First-principles data

At the rev-vdW-DF2 level, the reaction Rh(cod)(Cp)* + O* → Rh(cyclo[CH2CH2CHCHCH2CHCHCH])(Cp)* + OH* on Rh(111) precovered with 7.6 O per nm² (1.57 nm² cell, cod: 1,5-cyclooctadiene) (remark: the layer rearranges into a higher form than its reference, and a lower one may exist; the search may have missed a lower arrangement of the layer) shows a C-H distance in the transition state (breaking bond) of 1.37 Å, a H-O distance in the transition state (forming bond) of 1.21 Å, a magnitude of the transition state's imaginary frequency (rigid slab) of 1210 cm-1, a net Bader charge on the adsorbate in the transition state of 0.05 e and a zero-point correction to the forward barrier of -0.13 eV.

At the rev-vdW-DF2 level, the reaction Ru(acac)3* → Ru(CH3C(O)CHC(CH2)O)(acac)2* + H* on Ru(0001) (acac: acetylacetonate) shows a C-H distance in the transition state (breaking bond) of 1.42 Å, a magnitude of the transition state's imaginary frequency (rigid slab) of 741 cm-1, a net Bader charge on the adsorbate in the transition state of -1.12 e and a zero-point correction to the forward barrier of -0.13 eV.

According to rev-vdW-DF2, the reaction Ir(EtCp)(chd)* + O* → Ir(cyclo[CH2CHCHCHCHCH])(EtCp)* + OH* on Ir(111) (chd: 1,3-cyclohexadiene) has a C-H distance in the transition state (breaking bond) of 1.43 Å, a H-O distance in the transition state (forming bond) of 1.17 Å, a magnitude of the transition state's imaginary frequency (rigid slab) of 1119 cm-1, a net Bader charge on the adsorbate in the transition state of -0.11 e and a zero-point correction to the forward barrier of -0.11 eV.

According to rev-vdW-DF2, the reaction Mo(EtCp)2* → Mo(cyclo[C(CHCH3)CHCHCHCH])(EtCp)* + H* on Mo(110) has a C-H distance in the transition state (breaking bond) of 1.57 Å, a magnitude of the transition state's imaginary frequency (rigid slab) of 911 cm-1, a net Bader charge on the adsorbate in the transition state of -1.41 e and a zero-point correction to the forward barrier of -0.13 eV.

At the rev-vdW-DF2 level, the elementary step (CH3)2NNH2* + O* → CH3N(CH2)NH2* + OH* on W(110) shows a C-H distance in the transition state (breaking bond) of 1.44 Å, a H-O distance in the transition state (forming bond) of 1.25 Å, a magnitude of the transition state's imaginary frequency (rigid slab) of 1279 cm-1, a net Bader charge on the adsorbate in the transition state of -1.07 e and a zero-point correction to the forward barrier of -0.14 eV.